DFT (r2SCAN) predicts that Ir2 Pd3 Ru1 Zn6 in Cmmm has an electronic DOS in a window of about ±0.4 eV centered on the Fermi energy of 0.524 states/eV per atom and a highest Γ-point phonon frequency of the simulation cell of 236.6 cm⁻¹.
hybrid DFT (HSE06) gives Mo2 Nb1 Se2 Te4 in P3m1 (pressure: 3 GPa) a calculated band-gap energy of 0.00 eV.
DFT-LDA gives antiperovskite Ba$_3$SnO a formation energy per atom of -1.61 eV atom⁻¹.
hybrid DFT (HSE06) predicts that MgGa2GeO6 in R3 has a calculated lowest direct bandgap of 5.136 eV.
DFT-LDA predicts that F6 Fe1 Rh1 in R-3 has a largest local magnetic moment (spin contribution) of 3.902 μB.
DFT (r2SCAN) predicts that Ba2 N4 Ti1 Zr1 in I-4 has a lowest q = 0 optical phonon frequency ν$_{opt}$ (minus sign if imaginary) of 98.36 cm⁻¹, an ε$_∞$ (isotropic average) of 6.580, a mean long-wavelength refractive index of 2.565 and a n$_e$ − n$_o$ of -0.133.
MS-B86bl predicts that C1 Nb1 Ti2 in C2/m has a volume of 14.3 Å3/atom.
HSE03 predicts that Cu2 Ir2 Rh1 in C2/m has a calculated band-gap energy of 0.00 eV.
PBEsol+D3(BJ) gives Br6 Cl1 Cs1 in R-3m (remark: doubtful: it includes the strain energy of another functional's geometry) a formation energy per atom of -0.78 eV atom⁻¹.
DFT (r2SCAN) predicts that Nb5 W1 in C2/m (cell parameters taken from WMo$_5$) has a calculated band-gap energy of 0.00 eV.
DFT (r2SCAN) predicts that Y2Co2RhSi in C2/m has a calculated band-gap energy of 0.00 eV.
rVV10 predicts that C2 N2 Ni1 S1 Se1 in Cm (under uniaxial strain of +3% in the [010] direction, other dimensions fixed) (remark: without LO-TO splitting) has a highest phonon wavenumber at q = 0 (without LO–TO splitting) of 2105 cm⁻¹.
SCAN gives pyrite-type iridium(IV) oxide an electronic DOS in a window of about ±0.4 eV centered on the Fermi energy of 0.612 states/eV per atom.
DFT (r2SCAN) gives YRhTe in F-43m a volume of 22.9 Å3/atom.
hybrid DFT (HSE06) gives C1 Si5 Y8 in I-4 (biaxially strained by +2.4% in the (001) plane, cell otherwise fixed) a calculated band-gap energy of 0.00 eV.
PET-MAD-S 1.6+D3(BJ) (machine-learned potential) gives BaSrSi in F-43m (remark: without LO-TO splitting) a highest phonon wavenumber at q = 0 (without LO–TO splitting) of 190 cm⁻¹.